Computed values

compound	space group	method	computed least direct gap [eV]	computed band gap with spin-orbit coupling [eV]
orthorhombic LiFePtO4	Imma	HSE06	2.72	2.75